TiNiRuIr (Pmmm) / DFT-r2SCAN / C11: 339 GPa / C12: 223 GPa / C13: 220 GPa / C22: 400 GPa / C23: 175 GPa / C33: 418 GPa
SnPbSr2Se4 (P2/m) / r2SCAN+rVV10 shifted to the HSE06 gap / theoretical onset energy in excess of the band gap Eg: 0.46 eV / direct optical absorption onset E_onset at 10 μm⁻¹: 2.96 eV / linear absorption coefficient (direct transitions, 589 nm): 0.68 per μm / limiting efficiency of a 0.5-micrometre-thick solar cell based on the direct absorption spectrum: 17.3 %